{"formula": "Cl4 Ga1 O1 Ta1", "sg": "C2, #5", "xc": "HSE06 hybrid DFT", "calculated band gap Eg [eV]": 2.67}
{"formula": "Ge1 S1 Y1", "sg": "I4/mmm, #139", "case": "(100) slab, thickness t = 7.5 Å", "xc": "DFT (PBEsol)", "average DOS within approximately ±0.2 eV of the Fermi level [states/eV per atom]": 0.477}
{"formula": "intermetallic Ta3MoRu10Co2", "sg": "I4/mmm, #139", "xc": "DFT (PBEsol)", "heat of formation [eV per atom]": -0.14}
{"formula": "C1 O5 Sc5", "sg": "C2/m, #12", "case": "(100) slab, thickness t = 4.7 Å", "xc": "DFT (PBEsol)", "surface energy per unit area [J/m^2]": 2.64}
{"formula": "TaNi2Al2Ge (tantalum nickel aluminum germanide)", "sg": "I4/mmm, #139", "xc": "DFT (PBEsol)", "average DOS within approximately ±0.4 eV of the Fermi level [states/eV per atom]": 0.333, "G_VRH [GPa]": 67.15, "E_Hill [GPa]": 178.4, "maximum phonon frequency at Γ (simulation cell) [1/cm]": 357.3, "Poisson's ratio (Hill)": 0.329, "isotropic aggregate VP [km s⁻¹]": 5.440}
{"formula": "InNiO3", "sg": "R3c", "case": "(11-20) surface, 10.4 Å film", "xc": "DFT (PBEsol)", "calculated band gap Eg [eV]": 0.00}
{"formula": "intermetallic MgRh2In", "sg": "P4/mmm, #123", "case": "neutral magnesium vacancy (VMg), 32-site supercell, all Δμ = 0 relative to the elemental phases", "xc": "PET-OMAD-S (machine-learned potential)", "formation energy E_f [eV]": 3.39}
{"formula": "ZrCo2P2 (zirconium cobalt phosphide)", "sg": "I4/mmm, #139", "case": "(100) slab, thickness t = 5.5 Å", "xc": "r2SCAN meta-GGA", "average DOS within approximately ±0.2 eV of the Fermi level [states/eV per atom]": 0.637, "spin polarization around the Fermi energy [%]": 13.96, "highest spin magnetic moment among all atomic sites [Bohr magnetons]": 0.391}